Compound	Symmetry	Functional	Result
geikielite (MgTiO3)	R-3	HSE06 (on a learned potential's structures, which DFT didn't relax again where its forces were small, with any size correction from that potential's own relaxations, and in HSE06's lattice)	HSE06 migration barrier of interstitial H along the lowest-energy path 0.655 eV
Nb3Te4S2	C2/m	vdW-DF3-opt2	interlayer sliding barrier 5.36 meV/Å^2; energy barrier for interlayer sliding at the more resistant gap if two exist 5.36 meV/Å^2